DFT results

At the HSE06 on r2SCAN+rVV10 geometries level, P42/nmc tetragonal HfO2, Yb on 12.5% of cation sites, compensating O vacancies on 3.12% of O sites (unstressed, disorder represented by a single Hf28Yb4O62 quasirandom cell) (remark: not checked against measurements; the tetragonal cell is distorted, and is tetragonal only on average; 4f levels left out) shows a highest occupied level relative to that of the polar Pca2_1 phase, aligned at the anions of -0.11 eV and a conduction band minimum relative to that of the polar Pca21 phase (aligned at the anions) of 0.43 eV. According to optB88-vdW//rev-vdW-DF2, CH3NCH2* on the Mo/N-terminated β-Mo2N(001) surface (remark: the same calculation in rev-vdW-DF2 missed its lab check) has an adsorption energy (negative values indicate binding) of -2.44 eV and an E_form (ref. CH4(g), NH3(g), H2(g)) of 0.61 eV. At the LDA level, Ce-doped tetragonal Hf0.5Zr0.5O2 (P42/nmc) with 6.25% of the cation sites substituted (epitaxially strained to the (111) plane of the polar phase at +1% biaxial strain, in its own lowest-energy orientation, single Hf15Zr15Ce2O64 SQS) (remark: the same calculation in r2SCAN+rVV10 missed its lab check; functionals disagree widely) shows a mean static dielectric constant at fixed strain of 51.7, a zero-frequency out-of-plane permittivity, strain-clamped, with the fourfold axis roughly 55° from the film normal of 37.9, a lowest principal static dielectric constant at constant strain of 20.4, an ε_2^S (static, ε_1^S ≤ ε_2^S ≤ ε_3^S, principal values) of 52.5 and a largest eigenvalue of the static dielectric tensor at fixed strain of 82.3. At the LDA level, cation-codoped polar orthorhombic HfO2 containing Mg (6.25% of cation sites) and Ta (12.5% of cation sites) (cell and ions relaxed to zero stress, single Hf26Ta4Mg2O64 SQS cell, single-domain state, 1 along the long axis, 3 along P measured from the fluorite phase) (remark: not checked against measurements) shows a 33 component of the piezoelectric strain tensor d of -2.5 pm/V, a 31 component of the piezoelectric strain tensor d of -2.4 pm/V, a 32 component of the piezoelectric strain tensor d of -1.8 pm/V, a 15 component of the piezoelectric strain tensor d of -1.9 pm/V, a 24 component of the piezoelectric strain tensor d of 7.7 pm/V and a substrate-clamped piezoelectric response d33,f along c of -3.86 pm/V.